Calculated properties

Cd<sub>2</sub>PCl (space group R3m) (under biaxial strain of +1.6% in the (0001) plane) was studied in vdW-DF-cx, where its energy relative to the unstrained cell equals 4.280 meV/atom and its mean in-plane stress, positive in tension equals 1.522 GPa.

Within r2SCAN meta-GGA, Ag2Se (space group Fm-3m) (-2.4% biaxial strain in the (001) plane) is found to have an energy relative to the unstrained cell of 0.551 meV/atom and a mean in-plane stress, positive in tension of -0.194 GPa.

Within AM05, Ti<sub>6</sub>BSi<sub>2</sub> (space group P-62m) (shear strain of +1.5% between the [1-100] and [0001] directions) (remark: doubtful: it includes the strain energy of another functional's geometry) is found to have an energy relative to the unstrained cell of 1.199 meV/atom.

Sr<sub>2</sub>CuTl<sub>2</sub>O<sub>6</sub> (space group Cmce) (-0.8% uniaxial strain parallel to [010]) was studied in MACE-MPA-0 (machine-learned potential), where its energy relative to the unstrained cell equals 0.269 meV/atom and its uniaxial stress, positive in tension equals -0.714 GPa.

Na<sub>6</sub>Cl<sub>5</sub>I (space group Cmmm) (under biaxial strain of +1% in the (001) plane) was studied in DFT (PBEsol), where its energy relative to the unstrained cell equals 0.398 meV/atom and its mean in-plane stress, positive in tension equals 0.521 GPa.

GeBi4Te7 (space group P-3m1) (-0.5% uniaxial strain along [0001]) was studied in GFN1-xTB (tight binding), where its energy relative to the unstrained cell equals 0.075 meV/atom and its uniaxial stress, positive in tension equals -0.145 GPa.

GeSi<sub>3</sub>O<sub>8</sub> (space group Immm) (shear strain of +4.5% between the [010] and [100] directions) was studied in PET-OMat-S (machine-learned potential), where its energy relative to the unstrained cell equals 11.52 meV/atom and its shear stress equals 9.681 GPa.

Ag2PbGeTe4 (space group Ama2) (-1.6% biaxial strain in the (001) plane) was studied in PET-OMat-S (machine-learned potential), where its energy relative to the unstrained cell equals 2.061 meV/atom and its mean in-plane stress, positive in tension equals -0.653 GPa.

Within SevenNet-l3i5 (machine-learned potential), HfWMo₂N₄ (space group C2/m, #12) ((001) in-plane biaxial strain of +1%) is found to have an energy relative to the unstrained cell of 2.461 meV/atom and a mean in-plane stress, positive in tension of 3.661 GPa.

Within DFT (PBE), Al<sub>6</sub>SiGe (space group P-6m2) (+1.5% uniaxial strain parallel to [1-100]) (remark: doubtful) is found to have an energy relative to the unstrained cell of 1.180 meV/atom.

Within GFN1-xTB (tight binding), β-Si<sub>3</sub>N<sub>4</sub> (uniaxial [0001] strain of +2.4%, laterally clamped) is found to have an energy relative to the unstrained cell of 7.381 meV/atom and a uniaxial stress, positive in tension of 8.513 GPa.

Within r2SCAN meta-GGA, B2 ZrCu (under biaxial strain of -1.5% in the (001) plane) (remark: doubtful) is found to have an energy relative to the unstrained cell of 0.614 meV/atom.

Within DFT (PBEsol), ScInN<sub>2</sub> (space group R-3m) (+3% (11-20) biaxial strain, out-of-plane dimension fixed) (remark: doubtful) is found to have an energy relative to the unstrained cell of 29.20 meV/atom.

Within DFT-LDA, PbSiC<sub>2</sub> (space group P3m1) (under biaxial strain of -3% in the (0001) plane) is found to have an energy relative to the unstrained cell of 33.15 meV/atom and a mean in-plane stress, positive in tension of -14.08 GPa.

GaAlNAs (space group Pmm2) (+1.5% uniaxial strain parallel to [100]) was studied in r2SCAN meta-GGA, where its energy relative to the unstrained cell equals 1.695 meV/atom and its uniaxial stress, positive in tension equals 2.380 GPa.

Within PET-OMat-S (machine-learned potential), AlInGa₂Zn₂O₈ (space group Pm, #6) (-0.5% strain applied along the [100] axis) is found to have an energy relative to the unstrained cell of 0.149 meV/atom and a uniaxial stress, positive in tension of -0.844 GPa.

Within PET-OMAD-S (machine-learned potential), MgZn3O4 (space group P3m1) (-1.2% biaxial strain in the (0001) plane) is found to have an energy relative to the unstrained cell of 2.441 meV/atom and a mean in-plane stress, positive in tension of -2.710 GPa.

Within MACE-MPA-0+D3(BJ) (machine-learned potential), CdS (space group P63/mmc) (+2% uniaxial strain along [11-20]) is found to have an energy relative to the unstrained cell of 1.547 meV/atom and a uniaxial stress, positive in tension of 1.199 GPa.

Within MACE-MPA-0 (machine-learned potential), Mg2TiGeO6 (space group R3) (+0.8% biaxial strain in the (0001) plane) is found to have an energy relative to the unstrained cell of 1.612 meV/atom and a mean in-plane stress, positive in tension of 3.101 GPa.

In2AlP3 (space group P3m1) (-0.8% uniaxial strain along [0001]) was studied in GFN1-xTB (tight binding), where its energy relative to the unstrained cell equals 0.459 meV/atom and its uniaxial stress, positive in tension equals -0.689 GPa.

Within SevenNet-0 (machine-learned potential), FePtNi<sub>6</sub> (space group P4/mmm) (uniaxial [001] strain of +1.5%, laterally clamped) is found to have an energy relative to the unstrained cell of 1.947 meV/atom and a uniaxial stress, positive in tension of 3.602 GPa.

Within PET-OMat-S (machine-learned potential), Heusler TiFe<sub>2</sub>Sn (space group Fm-3m) (under biaxial strain of -2.4% in the (001) plane) is found to have an energy relative to the unstrained cell of 17.47 meV/atom and a mean in-plane stress, positive in tension of -8.647 GPa.

orthorhombic perovskite ScAlO<sub>3</sub> (-1.5% uniaxial strain parallel to [001]) was studied in rigid-ion Morse (force field), where its energy relative to the unstrained cell equals 2.293 meV/atom and its uniaxial stress, positive in tension equals -5.101 GPa.

Within PET-MAD-S 1.6 (machine-learned potential), Ti2VTa2C5 (space group R-3m) (+1.5% biaxial strain in the (0001) plane) is found to have an energy relative to the unstrained cell of 6.144 meV/atom and a mean in-plane stress, positive in tension of 6.356 GPa.